{"formula": "MoMnN2", "sg": "R3m", "xc": "r2SCAN meta-GGA", "B0 [GPa]": 256}
{"formula": "V2NiIn5", "sg": "P4/mbm", "case": "double counting: fixed, bands: pbesol, kelvin: 600", "xc": "PBEsol+DMFT at 600 K with a fixed double counting, paramagnetic", "paramagnetic DMFT band gap [eV]": 0.0, "DMFT mass enhancement": 3.43, "γ per formula unit (DMFT) [mJ/(mol K²)]": 59.6, "largest long-time local moment (z component, paramagnetic DMFT) [μ_B]": 1.99, "largest equal-time local moment along one axis in DMFT [μ_B]": 2.71}
{"formula": "Ga2ScN3", "sg": "P3m1", "case": "NSP calculation", "xc": "r2SCAN meta-GGA", "theoretical density [g/cc]": 6.22, "cohesive energy per atom [eV/atom]": 4.83}
{"formula": "NbPTe3Se", "sg": "P1", "xc": "r²SCAN+rVV10", "theoretical density [g/cc]": 6.33, "energy relative to competing phases [meV/atom]": 79, "cohesive energy per atom [eV/atom]": 3.79, "Fermi-level density of states [per eV per atom]": 0.23}
{"formula": "AgZr2B3", "sg": "R-3m", "case": "compare: mixture", "xc": "RPBE", "Eg (RPBE) [eV]": 0.00}
{"formula": "(011) NiCrGd2Si4 surface", "sg": "Pmmn", "xc": "r2SCAN meta-GGA", "surface energy γ [J m⁻²]": 1.5}
{"formula": "Zr3Sc3Si2P4S24Cl", "sg": "P1", "xc": "r²SCAN+rVV10", "G [GPa]": 12, "Young's modulus [GPa]": 30}
{"formula": "Al6Co5", "sg": "Immm", "xc": "r2SCAN meta-GGA", "remark": "the magnetic order is undecided", "net magnetization [μ_B/atom]": 0.0}
{"formula": "ZrCo3O5", "sg": "Pc", "xc": "r²SCAN+U", "maximum local magnetic moment [μ_B]": 2.47, "saturation magnetization [T]": 0.00, "energy gain of the FM state over the most stable alternative spin configuration [meV per magnetic atom]": -57}
{"formula": "TiRa2O4", "sg": "P21/c", "xc": "HSE06 hybrid DFT", "E (HSE06) [GPa]": 73, "G [GPa]": 28, "bulk modulus (K) [GPa]": 61, "G_min [GPa]": 17.7, "minimum lattice thermal conductivity [W m⁻¹ K⁻¹]": 0.6}
{"formula": "SrMg2Se4", "sg": "Immm", "xc": "HSE06 hybrid DFT", "calculated direct band gap [eV]": 2.19}
{"formula": "Rh2Se3", "sg": "R-3", "xc": "r2SCAN meta-GGA", "calculated bandgap energy [eV]": 0.0}